* HfO2(-111) in the monoclinic phase, hydroxylated, with 2.3 atop and 2.3 bridge-site OH per nm² and 0.8 OH per nm² exchanged for Cl, reaction OH(surface) + 1/2 Cl2(g) → Cl(surface) + 1/2 O2(g) + 1/2 H2(g), cell area 1.31 nm²: rev-vdW-DF2//r²SCAN+rVV10 (remark: not checked against measurements) mean ΔE_rxn from zero up to this coverage 1.12 eV